First-principles data

PbSnSe2 in R3m by rVV10 (remark: doubtful) → hole conductivity effective mass (directional harmonic mean) 0.297 m₀
orthorhombic RbVCl₆ in Imm2, orthorhombic by PBEsol (remark: doubtful) → hole conductivity effective mass (directional harmonic mean) 1.683 m₀
monoclinic Na₂AlScSe₄ in P2/m, monoclinic by HSE06 → hole conductivity effective mass (directional harmonic mean) 0.410 m₀
Ga2BAs2Sb in Imm2 by r²SCAN-L → hole conductivity effective mass (directional harmonic mean) 0.139 m₀
monoclinic dichlorodioxomolybdenum(VI) in Cc, monoclinic by rVV10 → hole conductivity effective mass (directional harmonic mean) 2.097 m₀
monoclinic BiTe₂ in C2/m, monoclinic, 2D slab, N = 3 layers by r²SCAN+D3(BJ) → hole conductivity effective mass (directional harmonic mean) 0.153 m₀
rhombohedral SrThCl₆ in R3̄, rhombohedral by SOGGA (remark: doubtful) → hole conductivity effective mass (directional harmonic mean) 3.634 m₀
orthorhombic HgZn₄Te₅ in Imm2, orthorhombic by r²SCAN+rVV10 → hole conductivity effective mass (directional harmonic mean) 0.222 m₀
monoclinic SrMg₄O₅ in C2/m, monoclinic by PBEsol → hole conductivity effective mass (directional harmonic mean) 0.903 m₀
monoclinic In₂Se₂S₃ in C2/m, monoclinic by MS-PBEl → hole conductivity effective mass (directional harmonic mean) 0.380 m₀
rhombohedral K₂HF in R3̄m, rhombohedral by r²SCAN → hole conductivity effective mass (directional harmonic mean) 4.330 m₀
Zn4SbPN6 in Cm by WC → hole conductivity effective mass (directional harmonic mean) 0.847 m₀, ΔE_mix vs. Cmc21 Zn₂PN₃ and Cmc21 Zn₂SbN₃ 20.23 meV/atom